{"compound": "Pd8InB", "space_group": "R-3", "system": "(2-1-13) surface", "method": "r2SCAN", "E_vac − E_F [eV]": 4.9}